Computed values

compound  space group  functional  remark  result
hafnium molybdate  P-3m1, #164  HSE06+D3  -  volume per atom 16.3 Å3/atom
zirconium dialuminide  P6/mmm, #191  r²SCAN+D3(BJ)-ATM  -  DOS within ~0.4 eV of E_F 0.400 states/eV per atom
ordered Ba₀.₂₅Sr₀.₂₅Ca₀.₅O₂  C2/m, #12  DFT-r2SCAN  doubtful: the cell and its end members may not have kept one structure  ΔH_mix relative to SrCaO₄ (C2/m) and BaCaO₄ (C2/m) 10.58 meV/atom
Sc₂TiN  Immm, #71  rev-vdW-DF2  -  volume per atom 16.7 Å3/atom